With DFT-HSE06, we obtain for monoclinic Be2 S1 Te3 Zn2 (Cm) (remark: doubtful: it includes the strain energy of another functional's geometry) an energy of mixing from BeZnTe2 and BeZnS2 in the R3m structure of 88.95 meV/atom.
With DFT-HSE06, we obtain for BeZnTeS (Cm) (remark: doubtful: it includes the strain energy of another functional's geometry) an energy of mixing from BeZnTe2 and BeZnS2 in the R3m structure of 66.08 meV/atom.